Computed values

Within DFT (r2SCAN), CsRbLa2O4 (cesium rubidium lanthanum oxide) [P-6m2] is found to have a calculated band gap E_g of 3.5 eV.
Within HSE03, NaCuS (sodium copper sulfide) [P6_3/mmc] (remark: without LO-TO splitting) is found to have an ω_max(Γ) of 261 cm⁻¹.
Within DFT (PBEsol), AlGa3P2Sb2 [R3m] (-1.2% [11-20] uniaxial strain) is found to have a cell volume per atom of 24 A^3/atom.
Within DFT (PBEsol), AlGaHgTeS2Se [P1] is found to have an electron band mass of 0.16 m₀.
Within hybrid DFT (HSE06), Ca4CsP2As [P4/mmm] is found to have an electron band mass of 0.37 m₀.
antifluorite dimagnesium carbide was studied in BLYP, where its calculated smallest direct gap equals 1.491 eV.
HgPbS (mercury lead sulfide) [P3m1] was studied in DFT (PBEsol), where its mass per unit volume equals 9.111 g/cm3, its avg. NN distance r_NN equals 2.864 Å, its lattice constant a equals 4.171 Å, its lattice parameter c equals 5.320 Å and its average distance from the Pb site to its 6 nearest neighbors equals 3.000 Å.
wurtz-stannite CdCu2SiSe4 (+2% [010] uniaxial strain) was studied in SevenNet-l3i5 (machine-learned potential) (remark: without LO-TO splitting), where its ω_max(Γ) equals 385 cm⁻¹.